Calculated properties

With ωB97X-D3(BJ), we obtain for gaseous NbF4(OtBu)⁻ (doublet, anion of: (tert-butoxo)tetrafluoroniobium) a ∠(F–Nb–O)_max of 113 degrees.